Calculated properties

## CdFe2Te4 (space group I-42m)
r2SCAN results
bulk modulus: 27 GPa

## trigonal ZnGaPO (space group P3, #143)
r2SCAN+rVV10 results
computed band gap: 0.40 eV

## trigonal Ni2HfZrS6 (space group P3m1, #156)
r2SCAN+rVV10 results
energy of formation: -1.20 eV per atom

## TiP-type HfAs(20-21) surface (space group P6_3/mmc, #194)
r2SCAN results
surface energy: 1.30 J/m²

## monoclinic AlMo3O6 (space group C2/m, #12)
r2SCAN results
density: 5.99 g/cm³
energy above competing phases: 178 meV/atom
cohesive energy: 5.83 eV/atom

## tetragonal TiTcO4 (space group I4_1md, #109)
r2SCAN results
largest atomic moment: 1.58 μB
magnetisation: 0.00 T
lead of parallel spins over the best other order: -99 meV per magnetic atom

## monoclinic Zr3O7 (space group C2/m, #12)
r2SCAN+rVV10 results
net moment: 0.00 μB per atom

## orthorhombic copper oxysulfate (space group Fddd, #70)
r2SCAN+U results
largest altermagnetic splitting: 0.33 eV
mean altermagnetic splitting: 0.065 eV
lead of the best altermagnetic order over the best other: 3.9 meV per magnetic atom

## monoclinic Zr4TaB2 (space group Pm, #6)
r2SCAN results
volume: 17.2 Å³ per atom

## monoclinic CoFe3In4O12 (space group P2_1/m, #11)
r2SCAN+U results
net moment: 0.00 μB per atom

## triclinic Y4AgGa3 (space group P-1, #2)
r2SCAN results
energy of formation: -0.63 eV per atom

## trigonal Co3RhBi4 (space group P-3m1, #164)
r2SCAN results
volume: 20.4 Å³ per atom

## hexagonal ScW2Re2C4 (space group P6_3mc, #186)
r2SCAN results
energy of formation: -0.19 eV per atom

## orthorhombic magnesium tetraborate (space group Cmcm, #63)
r2SCAN+rVV10 results
net moment: 0.00 μB per atom

## orthorhombic PAt3O4 (space group Cccm, #66)
r2SCAN+rVV10 results
computed band gap: 0.00 eV

## monoclinic Y2RhSi2 (space group C2/m, #12)
r2SCAN results
energy of formation: -1.03 eV per atom